DFT results

Au7Bi2 (space group R-3m, No. 166) | DFT (r2SCAN) | ΔH_f 0.04 eV atom⁻¹
Cu8Ga3 (space group C2/m, No. 12) | DFT (r2SCAN) | ΔH_f -0.10 eV atom⁻¹
Ba2SrCa7 (space group Cmmm, No. 65) | DFT (r2SCAN) | ΔH_f 0.07 eV atom⁻¹
Sc2PaMoO8 (space group Cmmm, No. 65) | DFT (r2SCAN) | ΔH_f -3.31 eV atom⁻¹